Simulation summary

We ran r2SCAN+rVV10 on a surface O atom (bonded to Hf, and to Si of the adsorbate; 0.4 Å above the adsorbate-free surface's top heavy atom) beside reacted SiH(NMe2)3 (split into C4H13N2Si (on Hf and O) and C2H6N (on Hf)) on bare m-HfO₂(001) surface (at a coverage of 0.95/nm²) (remark: the surface is metastable, as it has a lower form; other products may be lower) and found that its O–Hf bond length is 1.99 Å and its substrate–adsorbate bond distance d(O–Si) is 1.61 Å.